Calculated properties

formula; system; theory; remark; result
antipolar o-ZrO2 (201) film (Pbca, freestanding, 7 cation layers thick); indexed on a 10.1 × 5.3 × 5.1 Å cell, bare; r2SCAN+rVV10; "not checked against measurements; the k-mesh can miss a band edge"; "mean ionization potential (IP) of the top and bottom surfaces 6.06 eV; EA (average of both surfaces) 1.94 eV; theoretical bandgap energy (counting any surface states) 4.13 eV"
a free-standing (001) film of 6 cation layers cut from non-polar orthorhombic (Pbcn) HfO2; indexed on a 4.9 × 5.7 × 5.2 Å cell, with 1 H2O taken up on each face per 28 Å² cell; r2SCAN+rVV10; "the same calculation in HSE06 missed its lab check; sensitive to the arrangement of H; the k-mesh can miss a band edge"; ionisation energy from the bulk band edge (mean of both faces) 6.75 eV
free-standing (-111) slab of monoclinic (P21/c) Hf0.5Zr0.5O2 with 2 cation layers; Hf and Zr in alternate planes, with 4 H2O taken up on each face per 44 Å² cell; HSE06 on r2SCAN+rVV10 geometries; "this method missed its lab check; some molecules are loosely bound and turn easily; sensitive to the arrangement of H; the k-mesh can miss a band edge"; ionisation energy from the bulk band edge (mean of both faces) 6.15 eV